## NaRhF6 (space group R-3)
mBEEF results
remark: doubtful: it includes the strain energy of another functional's geometry
E_f: -2.01 eV/atom

## GaCoF6 (space group R-3), at 7.5 GPa
PBEsol results
V/N: 10.4 Å³ per atom

## Ti5Al2C3 (space group R-3m), -2% biaxial strain in the (11-20) plane
HSE12 results
density of states within about 0.2 eV of the Fermi energy: 0.205 states/eV per atom

## W2Rh2CoAl5 (space group P-1), C2/m-ordered
r2SCAN results
density of states within about 0.4 eV of the Fermi energy: 0.415 states/eV per atom